Simulation summary

Calculations on Cs2NaHgF6 (Fm-3m) (under 4 GPa) with optPBE-vdW (remark: without LO-TO splitting) yield an ω_max(Γ) of 438 cm-1.
Calculations on Au3BiSe4 (C2/m) (using the Ag3BiSe4 cell parameters) with HISS yield a DOS within ~0.2 eV of E_F of 0.110 states/eV per atom.